Simulation summary

Crystal, System, Functional, Remark, Result
interstitial F in a stack of orthorhombic Hf0.5Zr0.5O2 between TiN(111) electrodes with 5.6 more O per nm², "7.9 Å from the electrode's outer plane at interface 1, in the orthorhombic Hf0.5Zr0.5O2, 6.3×10¹³ per cm²", LAK, one site in one model, number of electrons transferred from the defect to the electrode (Bader) -0.37; Bader effective charge of the F atom (negative = electrons gained) -0.81 e
an O vacancy in a stack of amorphous HfO2 between TiN(111) electrodes with 5.2 more O per nm², "1.3 Å from the electrode's outer plane at interface 1, at a site bonded to 1 Hf + 3 Ti, 8.6×10¹³ per cm²", HSE06, one site in one model; the defect moves or rebonds away from this site; run without spin, number of electrons transferred from the defect to the electrode (Bader) 1.33